First-principles data

## Zr2CoNi [P2_1/m, No. 11], +1% biaxial strain in the (001) plane, other dimensions held
EAM (force field) results
remark: doubtful: it relaxed to a cell whose proportions differ from the given one's by over 8%; without LO-TO splitting
highest optical phonon frequency at Γ: 265 cm^-1

## Cs4Cu3Ag [Pmm2, No. 25], -1% biaxial strain in the (001) plane
PET-OMat-S (machine-learned potential) results
cell volume per atom: 40.8 Å3/atom

## CuAuAgIn [P4_2/mmc, No. 131], on the lattice of PdAuAgIn
r²SCAN results
calculated electronic band gap: 0.00 eV

## BaRh2GaAs [I4mm, No. 107], +1% biaxial strain in the (100) plane, other dimensions held
r²SCAN results
wavenumber of the lowest-lying optical phonon at the Brillouin zone centre (negative if imaginary): 83.57 cm^-1

## Cs5RbAu4I2 [C2/m, No. 12]
r2SCAN+D3(BJ)-ATM+SOC results
heat of formation: -0.77 eV/atom

## Ga3Al3B2P8 [R3m, No. 160]
PET-MAD-S 1.6 (machine-learned potential) results
GH: 59.86 GPa
Hill-averaged Young's modulus: 148.0 GPa
stiffness matrix element C11: 174.6 GPa
stiffness matrix element C12: 53.43 GPa
stiffness matrix element C13: 42.83 GPa
stiffness matrix element C33: 216.2 GPa

## Cs3Au2Cl2Br3 [I4/mmm, No. 139]
r²SCAN results
mean high-frequency relative permittivity: 3.296
isotropically averaged refractive index n(λ → ∞): 1.815

## BaTiP2O8 [P-3m1, No. 164]
GGA-PBEsol results
static dielectric constant: 17.5